Simulation summary

YSc3GaN5 (R3m, no. 160) | MACE-MPA-0+D3(BJ) (machine-learned potential) | elastic tensor component C44: 119.9 GPa
Sr2NbInO6 (Fm-3m, no. 225), at 4.5 GPa | PBE | unit-cell edge length a: 8.171 Å | density: 5.832 g cm⁻³ | avg. NN distance r_NN: 2.168 Å | minimum first-shell distance around O: 1.969 Å | d_max from O to its first coordination shell: 2.117 Å | (V − V_0)/V_0: -2.857 %
VPtTe4 (P2/m, no. 10), +1% biaxial strain in the (001) plane | PBE+D3(BJ) | DOS within ~0.2 eV of E_F: 0.614 states/eV per atom | spin polarisation in the vicinity of the Fermi level: 48.01 % | maximum site-projected spin moment: 1.558 Bohr magnetons | total energy per atom referenced to zero strain: 0.952 meV/atom | mean in-plane stress σ_∥ (positive = tensile): 0.606 GPa
Li5Cl4Br (R-3m, no. 166) | PBE | formation enthalpy: -1.83 eV atom⁻¹
WMo3S8 (Cm, no. 8) | GFN1-xTB (tight binding) (remark: doubtful: it relaxed to a cell whose proportions differ from the given one's by over 8%) | V/N: 17.4 Å^3/atom
BaTiO3 (Amm2, no. 38), on the lattice of PbTiO3 | GW (G0W0 from PBE) | calculated energy band gap: 3.93 eV [lab value: unstrained BaTiO3 (P4mm): band gap = 3.15 eV]
GaAlO3 (Pm-3m) | r2SCAN | lowest Γ-point phonon frequency excluding acoustic modes (imaginary reported as negative): -354.9 cm-1
BiSbTe3, sheet | HSE06 | calculated energy band gap: 1.20 eV